First-principles data

Calculations on Be2Am2GeO7 (space group P-421m) with r2SCAN yield an effective density of states in the valence band at 300 K of 1.9e+21 cm^-3, an E(VB) − E(VB−1) in the spin channel of the valence-band maximum of 0.00 eV and a separation of the valence-band edges of the two spin channels of 2.10 eV. With r2SCAN, we obtain for La2ScAgO (space group #123) a mean atomic volume of 23.2 Å3/atom. With r2SCAN, we obtain for Y2HfRh3 (space group #164) a bandwidth of hyperbolic dispersion of 0.00 eV and an avg. Im ε_inter for λ from 800 to 2500 nm of 28. With r2SCAN, we obtain for Cu3Si (space group #223) a CIELAB lightness of 85, an a* (CIELAB colour) of -2, a color parameter b* of 3 and a CIELAB chroma C* of 4. With r2SCAN, we obtain for MnNi4Ga (space group #12) a 3d-projected electron count per Mn site in the occupied bands of 5.6, an occupied Mn 3d band centre relative to EF of -2.86 eV, a 3d-projected electron count per Ni site in the occupied bands of 8.9, an occupied Ni 3d band centre relative to EF of -1.84 eV, a 4s-projected electron count per Ga site in the occupied bands of 1.3 and an occupied Ga 4s band centre relative to EF of -7.80 eV. With r2SCAN+U+rVV10, we obtain for Tl5MnBr8 (space group #5) an electron effective mass me* along the b direction of 2.8 m_0, a me* at 3° from a of 3.9 m_0 and an electron effective mass at 3° from the normal to the ab plane of 45 m_0. With r2SCAN, we obtain for HfRhIrSn (space group #216) a theoretical VBM–CBM gap of 0.00 eV. Calculations on Zn2PdO4 (space group #74) with GW (G₀W₀@HSE06) yield a theoretical VBM–CBM gap of 2.24 eV.